{"formula": "GdLi(110) surface", "sg": "Pm-3m, No. 221", "case": "slab thickness = 5.2 Å", "xc": "PW91", "remark": "doubtful: it includes the strain energy of another functional's geometry", "surface energy [J/m2]": 0.71}
{"formula": "ordered Cd0.5Zn0.5S(11-20) surface", "sg": "P3m1, No. 156", "case": "slab thickness = 8.0 Å", "xc": "CHGNet 0.3.0+D3(BJ) (machine-learned potential)", "surface energy [J/m2]": 0.44}